DFT results

compound, space group, system, method, remark, result
CoSi₂, "Fm3̄m, #225", "fluorite phase, compressive loading parallel to [100], uniaxial stress condition", r²SCAN, -, "Si–Si bond length (most elongated bond, 0% compressive strain) 2.656 Å; Si–Si bond length (most elongated bond, 0.8% compressive strain) 2.665 Å; Si–Si bond length (most elongated bond, 2% compressive strain) 2.677 Å; Si–Si bond length (most elongated bond, 4% compressive strain) 2.697 Å; Si–Si bond length (most elongated bond, 6% compressive strain) 2.718 Å; Si–Si bond length (most elongated bond, 8% compressive strain) 2.738 Å"
"InGaZnO₄ (amorphous, quench rate = 270 K/ps)", -, "Zn atom (bonded to 4 O; 3.94 Å from the defect) at an O vacancy (charge +2; the missing O was bonded to 1 In, 1 Ga and 2 Zn; nearest metals In at 2.2 Å, Ga at 2.4 Å, Zn at 2.4 Å, Zn at 2.5 Å and In at 3.6 Å)", LAK on r2SCAN geometries, such values missed their lab check; a learned potential made the glass, C_Q(⁶⁷Zn) 28.1 MHz
Si(111) with one H on each top Si atom, -, "etch step (*Si)3SiH + NH3(g) → (*Si)2SiH(NH2) + *SiH (NH3 breaking the Si-Si back bond), in-plane supercell area: 1.15 nm2", r2SCAN+rVV10, this method missed its lab check on barriers, "ΔE‡ relative to the adsorbed state 1.78 eV; E_TS relative to the separated reactants 1.67 eV; activation energy of the reverse reaction 1.02 eV; effective barrier, defined as the largest rise from any state to a later state 1.78 eV"
a-Al₂O₃ with a surface OH coverage of 7.2 per nm², -, "MoO2Cl2 adsorbed on a full inhibitor layer of methanethiol (bound by MeSH + OH* → CH3S* + H2O; 4.5 per nm²), less one molecule per cell,, 1.11 nm² periodic slab model", transition-state theory on rev-vdW-DF2//r2SCAN+rVV10, not checked against measurements; one patch of a glass that a learned potential made; the slab has a lower form; with estimated vibrations, "E_a(molecular desorption, 400 °C) in the Arrhenius rate law 1.20 eV; log10[k_des,mol (s⁻¹)] at 250 °C 7.5; log10[k_des,mol (s⁻¹)] at 400 °C 10.1; log10[k_des,mol (s⁻¹)] at 550 °C 11.7"